DFT results

MgSn2HgSe4 (space group Imma), Imma order with 46% unlike pairs by r2SCAN meta-GGA -> D_calc 6.521 g/cm3, average nearest-neighbor distance ⟨dNN⟩ 2.857 Å, unit-cell edge length a 8.149 Å, b 8.224 Å, length of lattice vector c 11.83 Å
Hg3S2Te (space group P63mc) by DFT (PBEsol) -> C44 10.59 GPa, Poisson's ratio (Hill) 0.383, longitudinal wave velocity of the polycrystalline aggregate 2.965 km/s, polycrystalline shear wave velocity 1.292 km/s, Debye characteristic temperature from elastic data 142.4 K
wolframite-type NiMoO4 (space group P2/c), +0.8% uniaxial strain along [010] by HSE06 hybrid DFT -> net magnetic moment μ 0.33 μB per atom
U2N2S (space group P-3m1) by r2SCAN-L (remark: doubtful) -> formation energy -1.92 eV atom⁻¹
InAlP2 (space group P-4m2), +3% uniaxial strain along [001], other dimensions held by GW (G0W0@PBE) -> calculated band gap 2.16 eV; vs experimental value: Al0.5In0.5P (alloy, F-43m): smallest direct gap 2.61 eV (film, 6e+17 carriers per cm³, p-type cladding layer in laser structure, photoreflectance)
AgInSeTe (space group R3m), +2.4% biaxial strain in the (0001) plane by LAK -> density of states within about 0.2 eV of the Fermi energy 0.242 states/eV per atom
Ca2ZnSn (space group Fm-3m) by PET-MAD-S 1.6 (machine-learned potential) -> volume per atom 26.5 Å³/atom
Zr4CrFe3 (space group P4/mmm) by PET-OMat-S (machine-learned potential) -> formation energy -0.11 eV atom⁻¹
PbZn2O3 (space group Immm) by DFT (PBEsol) -> Voigt–Reuss–Hill shear modulus 47.38 GPa, isotropic Young's modulus in the Voigt–Reuss–Hill (VRH) scheme 127.4 GPa, Poisson's ratio (Hill) 0.344, longitudinal wave velocity of the polycrystalline aggregate 4.827 km/s, polycrystalline shear wave velocity 2.351 km/s
Ti2Pt3S4Se6 (space group P3m1) by mBEEF (remark: doubtful: the gap is so narrow that the bands may be crossed or inverted) -> calculated minimum direct band gap 0.053 eV
hcp Ni (space group P63/mmc), +3% uniaxial strain along [0001], other dimensions held by PBEsol+SOC -> density of states within about 0.2 eV of the Fermi energy 1.982 states/eV per atom, largest local spin magnetic moment μ_spin 0.632 Bohr magnetons, largest single-atom μ_orb (magnitude) 0.049 Bohr magnetons; vs experimental value: unstrained Ni (fcc, Fm-3m): ordered moment 0.6 μB (for Ni, 0 K, neutron diffraction)
TaV3Co4Ge4 (space group Pm) by HSE06 hybrid DFT -> formation energy -0.18 eV atom⁻¹